r2SCAN+rVV10 run on LaZrSb3 (Pbcm) finished: DOS at EF with SOC = 0.42 per eV per atom